{"formula": "otherwise clean adatom-reconstructed Si(111)-2×2 surface", "case": "reaction H* + H* → H2(g) (recombinative desorption) at an adatom and the nearest rest atom (Si-H and Ge-H), 1.54 nm² slab cell", "xc": "r²SCAN+rVV10", "zero-point correction to the activation barrier [eV]": -0.13, "zero-point energy correction to the reaction energy to the separated products [eV]": -0.16}
{"formula": "amorphous In-Ga oxide (In:Ga = 1:1)", "case": "O atom (bonded to 2 In and 2 Ga; 3.06 Å from the defect) at an O vacancy holding one H (charge -1; as H on metal; the missing O was bonded to 1 In and 2 Ga; nearest metals In at 1.5 Å, Ga at 1.7 Å, Ga at 2.7 Å, Ga at 3.5 Å and In at 3.7 Å)", "xc": "LAK on r²SCAN geometries", "remark": "such values missed their lab check; a learned potential made the glass; metals trap two of the electrons, and in HSE06 such forms are almost never as stable as charge +1", "electric quadrupole coupling constant C_Q of the O-17 nucleus [MHz]": -2.54}
{"formula": "the gas-phase dissociative ionization e⁻ + PS2 → PS + S⁺ + 2 e⁻", "xc": "r²SCAN-D4//ωB97X-D3(BJ)", "remark": "not checked against measurements", "thermodynamic energy threshold E_thr at 0 K [eV]": 13.89}
{"formula": "P_ad on free-standing ML h-BN", "xc": "DFT-HSE06", "remark": "the conduction band edge is a weakly bound state; such values missed their lab check", "donor ionization energy (+/0) [eV]": 4.93, "(0/-) acceptor level below the conduction band [eV]": 1.54}
{"formula": "Ge(100)-(2×1), with one OH and one H on each dimer, and every OH on the same side of the row", "case": "loss peak (mostly the O-H stretch of OH bonded to Ge) in the infrared difference spectrum (after less before, reacting groups only, field normal to the surface, 20 cm-1 line width) of the step O-H* + Hf(NMe2)4 → O-Hf(NMe2)3* + HNMe2, 1.3 nm² cell", "xc": "r²SCAN+rVV10", "remark": "not checked against measurements; this method's intensities are noisy on Si and Ge, and weak ones by twofold or more; the product may have lower forms", "IR intensity loss per cell (equivalent single line of the same peak height) [km/mol]": 40}
{"formula": "CH3CC/NiAl(110) with mixed Al/Ni termination", "xc": "rev-vdW-DF2", "remark": "this method missed its lab check", "E_f (vs. CH4(g), H2(g)) [eV]": 3.53}
{"formula": "gaseous NEtMe2", "case": "name: ethyldimethylamine", "xc": "binary-encounter-Bethe (BEB) theory on Hartree-Fock orbitals with an ωB97M-V threshold", "remark": "not checked against measurements", "electron-impact total ionization cross section (TICS) at 10 eV [Å²]": 0.279, "electron-impact total ionization cross section (TICS) at 12 eV [Å²]": 0.611, "electron-impact total ionization cross section (TICS) at 15 eV [Å²]": 1.48, "electron-impact total ionization cross section (TICS) at 20 eV [Å²]": 4.24, "electron-impact total ionization cross section (TICS) at 30 eV [Å²]": 8.62, "electron-impact total ionization cross section (TICS) at 50 eV [Å²]": 12.4}
{"formula": "amorphous multicomponent oxide with In, Ga and Zn cations in a mole ratio of 10:1:1", "case": "Ga atom (bonded to 5 O; 3.50 Å from the defect) at interstitial H (charge +1; as a hydroxyl; nearest metals In at 2.5 Å, In at 2.6 Å, In at 2.7 Å, In at 2.9 Å and In at 3.1 Å)", "xc": "DFT-r2SCAN", "remark": "not checked against measurements; a learned potential made the glass; includes a lasting rearrangement of the glass; without the cell's charged background, about 0.2 eV higher per unit of positive charge; with the core hole its sign may differ", "initial-state Ga 1s core-level binding energy shift relative to the Ga average in the defect-free film [eV]": -0.01, "Ga 1s binding energy shift without final-state effects, relative to the same atom in the absence of the defect [eV]": -0.03}
{"formula": "Si(001)-(2×1)-Cl surface with the in-plane lattice strained −1.5% from its unstrained value", "case": "reaction H(g) + Cl* → HCl(g) (abstraction by a radical) at a surface Si atom, 2.29 nm² slab cell", "xc": "r²SCAN+rVV10", "remark": "not checked against measurements", "binding energy before reaction (negative if bound) [eV]": -0.05, "reaction energy after desorption of the gaseous product, relative to the separated reactants [eV]": -0.38, "product-complex energy relative to the separated reactants (products adsorbed, not yet desorbed) [eV]": -0.59, "desorption energy E_des (gaseous product) [eV]": 0.22}
{"formula": "bare rutile-phase TiO2 (110) substrate", "case": "Cl atom (in ClMoO2; bonded to Mo, and to Ti of the surface) of the adsorbed product of the step MoO2Cl2 → MoO2Cl* + Cl*, areal coverage of 0.87 per square nanometer", "xc": "r²SCAN ΔSCF on r²SCAN+rVV10 geometries", "remark": "not checked against measurements; the product may have lower forms", "EB(Cl 2p3/2) − EB(Cl 2p3/2, Cl bonded to Mo in MoO2Cl2 gas) [eV]": -2.12, "Cl 2p3/2 XPS shift due to initial-state effects, relative to Mo-bound Cl in MoO2Cl2 vapor [eV]": -0.48, "final-state term of ΔBE(Cl 2p3/2) vs. gas-phase MoO2Cl2 (reference Cl bonded to Mo) [eV]": -1.64}
{"formula": "Mg on pristine free-standing 1L h-BN (single atom)", "xc": "rev-vdW-DF2 on r²SCAN+rVV10 geometries", "remark": "the same calculation in r2SCAN+rVV10 missed its lab check", "binding energy at the global-minimum site with respect to the free atom, positive if bound [eV]": 0.15, "transition-state energy for penetration relative to the free atom [eV]": 6.65}
{"formula": "V_O near the a-HfO2/a-In3GaZn2O8 interface", "case": "site with 1 Ga, 2 In and 1 Zn neighbors in amorphous In3GaZn2O8, 6.4 Å away from interface 1", "xc": "DFT-r2SCAN", "remark": "one site in one model; shallow levels aren't counted; a lower structure may be missing", "stable charge state across the a-In3GaZn2O8 band gap [e]": 2}
{"formula": "thermal ALD of PtSi on Si-terminated PtSi(011) (axes b < a < c) from Pt(acac)2, then Si3H8", "case": "doses: 10 Pa for 2 s then 100 Pa for 10 s, with 5 s purges, acac: acetylacetonate", "xc": "a mean-field microkinetic model on optB88-vdW//rev-vdW-DF2 (worse than guessing on published processes)", "remark": "this model missed its lab check; the model has no sink for the precursor's carbon, so any that stays limits growth; saturation is unsure, as dense layers rebuild the surface; no growth of PtSi, with solid SiO2 favoured; that may be false, as this functional puts deposition too far uphill", "net Pt GPC at 100 °C [atoms/nm²]": 0.00, "net Si GPC at 100 °C [atoms/nm²]": 0.00, "net Pt GPC at 200 °C [atoms/nm²]": 0.00, "net Si GPC at 200 °C [atoms/nm²]": 0.00, "net Pt GPC at 400 °C [atoms/nm²]": 0.00, "net Si GPC at 400 °C [atoms/nm²]": 0.00}
{"formula": "α-cristobalite SiO2(101) surface with a single-silanol density of 4.9 nm⁻²", "case": "reaction O-Mo(NMe2)3* → O-MoH(NMe2)2* + MeN=CH2 (β-hydride elimination; following O-H* + Mo(NMe2)4 → O-Mo(NMe2)3* + HNMe2; the grafted Mo is bonded to one O of the surface), 1.63 nm² slab cell", "xc": "RPBE//r²SCAN+rVV10", "remark": "not checked against measurements", "ΔEr to the adsorbed product state, prior to desorption [eV]": 0.80}
{"formula": "interstitial O in the subsurface of Si-terminated TaSi2(10-12)", "case": "1.0 oxygen atoms per nm², in the most stable of the sites lying 2.15 to 4.3 Å under the surface", "xc": "rev-vdW-DF2", "O height above the topmost atoms of the clean surface [angstrom]": -3.06, "O–Si nearest-neighbour distance [angstrom]": 1.70, "O–Ta nearest-neighbour distance [angstrom]": 2.02, "Bader effective charge of O [e]": -1.44}
{"formula": "3C-carborundum", "sg": "F-43m", "case": "oxygen dopant on a carbon site paired with a silicon monovacancy, 3C polytype, charge +1, spin 3/2, about C3v symmetry, nucleus: Si with 4 C at 1.88 to 1.89 Å, 4.6 Å from the atom with the most spin, mean of 3 alike", "xc": "DD-PBE0 on HSE06 geometries", "remark": "a state with opposed spins is lower; not HSE06's ground state; the isotropic part lacks core polarization", "²⁹Si a_iso [MHz]": -2.05, "²⁹Si anisotropic HFCC A_aniso (A∥ = A_iso + 2A_aniso) [MHz]": -0.48}
{"formula": "Al (aluminium)", "sg": "Fm-3m", "case": "under [211] uniaxial tensile stress", "xc": "DFT-PBEsol", "true tensile stress σ at ε = 1% [GPa]": 0.86, "true tensile stress σ at ε = 2.5% [GPa]": 2.03, "true tensile stress σ at ε = 5% [GPa]": 3.77, "true tensile stress σ at ε = 7.5% [GPa]": 5.15, "true tensile stress σ at ε = 10% [GPa]": 6.16, "true tensile stress σ at ε = 12.5% [GPa]": 6.90}
{"formula": "dissociative ionization of gaseous GaCl3(PH3) by electron impact to give GaCl3 + PH3⁺ + 2 e⁻", "xc": "ωB97M-V//ωB97X-D3(BJ)", "remark": "not checked against measurements", "thermodynamic energy threshold E_thr at 0 K [eV]": 10.48}
{"formula": "pair of neutral Pd and Cs atoms in vacuum", "case": "b = 0 trajectory on the lowest electronic state found, as a function of relative translational energy", "xc": "scalar-relativistic Hartree-Fock", "remark": "not checked against measurements", "distance of closest approach r0 at E = 1 eV [angstrom]": 2.226, "distance of closest approach r0 at E = 3 eV [angstrom]": 2.005, "distance of closest approach r0 at E = 10 eV [angstrom]": 1.750, "distance of closest approach r0 at E = 30 eV [angstrom]": 1.505, "distance of closest approach r0 at E = 100 eV [angstrom]": 1.231, "distance of closest approach r0 at E = 300 eV [angstrom]": 0.991}
{"formula": "InGaZnO4 in the amorphous phase", "case": "O atom (bonded to 1 In and 3 Ga; to 1 In and 2 Ga without the defect; 3.41 Å from the defect) at an O vacancy (charge 0; the missing O was bonded to 1 In, 1 Ga and 2 Zn; nearest metals In at 1.7 Å, Ga at 1.7 Å, Zn at 2.4 Å, Zn at 2.8 Å and In at 3.6 Å)", "xc": "LAK on r²SCAN geometries", "remark": "such values missed their lab check; a learned potential made the glass", "electric quadrupole coupling constant C_Q of the O-17 nucleus [MHz]": 1.98}
{"formula": "SiH3(NEt2) adsorbed on hydroxylated monoclinic HfO2(-111), with 2.3 terminal OH and 2.3 bridging OH per nm²", "case": "molecularly adsorbed at 0.76 per nm²", "xc": "r²SCAN+rVV10", "E_def(surface) [eV]": 1.38, "energy cost of distorting the adsorbate from its free geometry to its adsorbed geometry [eV]": 2.67, "interaction energy of the deformed adsorbate and surface [eV]": -5.60, "non-local van der Waals contribution to the adsorption energy [eV]": -0.66}
{"formula": "gaseous GaEt3(thf)", "case": "thf: tetrahydrofuran", "xc": "PBE0-D3(BJ)", "r(Ga-C) between the central atom and the ligand [angstrom]": 1.988, "r(Ga-O) between the central atom and the ligand [angstrom]": 2.177, "q(Ga) of the central atom, IAO [e]": 0.81, "central-atom Ga charge from Bader charge analysis [e]": 1.37}
{"formula": "wz-AlN with Sc on 33.3% of all cation sites, added plane by plane to adjacent (0001) layers", "case": "supercell of Al32Sc16N48, σij = 0 for all components", "xc": "DFT-r2SCAN", "remark": "the same calculation in HSE06 missed its lab check", "computed band gap (counting any defect levels) [eV]": 3.53}
{"formula": "Ga2O3 in the amorphous phase", "case": "Ga atom (bonded to 5 O; 2.69 Å from the defect) at an O vacancy holding two H (charge +2; as one H on metal and a hydroxyl; the missing O was bonded to 3 Ga; nearest metals Ga at 1.8 Å, Ga at 1.8 Å, Ga at 2.6 Å, Ga at 3.1 Å and Ga at 3.5 Å)", "xc": "DFT-r2SCAN", "remark": "not checked against measurements; a learned potential made the glass; without the cell's charged background, about 0.2 eV higher per unit of positive charge; with the core hole its sign may differ", "initial-state Ga 1s core-level binding energy shift relative to the Ga average in the defect-free film [eV]": 0.16, "Ga 1s binding energy shift without final-state effects, relative to the same atom in the absence of the defect [eV]": 0.26}
{"formula": "bare Mo(110)", "case": "inhibitor layer of pivalic acid (bound by tBuCOOH → C5H9O* + O* + ½ H2), 1.54 nm² cell", "xc": "r²SCAN+rVV10", "remark": "this method missed its lab check on layers' densities and losses; the first product reacted further", "reaction energy per additional molecule on increasing the coverage from 0 to 0.7 nm⁻² [eV]": -4.25, "reaction energy per additional molecule on increasing the coverage from 0.7 to 1.3 nm⁻² [eV]": -4.45, "reaction energy per additional molecule on increasing the coverage from 1.3 to 2 nm⁻² [eV]": -4.11, "reaction energy per additional molecule on increasing the coverage from 2 to 2.6 nm⁻² [eV]": -3.54, "reaction energy per additional molecule on increasing the coverage from 2.6 to 3.3 nm⁻² [eV]": -1.89}
{"formula": "the reaction SiHOH* → OH* + SiH* on Ru(10-11)", "xc": "rev-vdW-DF2", "TS O···Si distance (bond cleavage) [angstrom]": 1.93, "transition-state imaginary-mode wavenumber with immobile slab atoms, sign dropped [1/cm]": 75, "transition-state net Bader charge of the adsorbate [e]": 0.06, "ΔE_ZPE‡ for the forward reaction [eV]": 0.01}
{"formula": "pristine W(110)", "case": "reaction [CH3O3S]* + MoCl5 → Cl* + [CH3O3S]MoCl4* at a full inhibitor layer of methanesulfonic acid (bound by MeSO3H → CH3SO3* + ½ H2; 6.1 per nm²), lateral cell area: 1.48 nm²", "xc": "optB88-vdW//r²SCAN+rVV10", "remark": "not checked against measurements; from a constrained structure, not a true saddle; the adsorbed precursor is ionized, so this holds only at about one per cell", "activation energy Ea referenced to the adsorbed state [eV]": 4.61}
{"formula": "monoclinic ZrO2(001) on amorphous SiO2", "case": "mean line of the regular O atoms inside the amorphous SiO2 in a stack", "xc": "PBEsol ΔSCF on HSE06 geometries", "remark": "one small model of the interface; includes this model's interface dipole", "O 1s binding energy shift with respect to the average peak position within the monoclinic ZrO2 [eV]": 1.99}
{"formula": "gaseous Mg(NMe2)(OH)", "case": "name: (dimethylamido)(hydroxo)magnesium", "xc": "ωB97M-V//ωB97X-D3(BJ)", "Mg-centred 3s character of the orbital holding the additional electron in the structurally relaxed anion [%]": 54, "weight of the relaxed anion's excess-electron orbital outside the span of the occupied free-atom shells [%]": 34, "rms radius of the anion orbital holding the extra electron after geometry relaxation [angstrom]": 2.7}
{"formula": "an isolated pair of neutral Cl and I atoms", "case": "lowest electronic state found, spin-unrestricted", "xc": "scalar-relativistic r²SCAN", "remark": "spin-contaminated, so the true ground state's may differ", "net number of unpaired spins at a separation of 0.3 Å": 2}
{"formula": "gaseous NFCl2", "case": "name: dichlorofluoroamine", "xc": "ωB97M-V//ωB97X-D3(BJ)", "remark": "not checked against measurements", "adiabatic IP [eV]": 10.22, "EA (vertical) [eV]": 0.35, "adiabatic EA with the anion optimized to a complex of weakly interacting fragments [eV]": 2.27}
{"formula": "Ge–H bond rupture by F⁻(aq) in the Ge model cluster GeH(GeH3)(OH)–H", "case": "3 additional explicit water molecules, 1 M etchant, associative mechanism", "xc": "ωB97M-V/SMD//B3LYP-D4", "remark": "this method missed its lab check", "ΔG of the reactant complex vs. separated reactants (25 °C) [kJ/mol]": 28.3, "Gibbs free energy change at 25 °C from the separated reactants to transition state 1 (Ge-F bond-forming step) [kJ/mol]": 101.8, "relative Gibbs energy of intermediate 1 (adduct, 25 °C, separated reactants = 0) [kJ/mol]": 62.3, "ΔG(IM2) relative to isolated reactants (bond cleaved, new group on central atom, T = 25 °C) [kJ/mol]": 141.7, "Gibbs free energy of the product complex relative to the separated reactants at 25 °C [kJ/mol]": 27.0}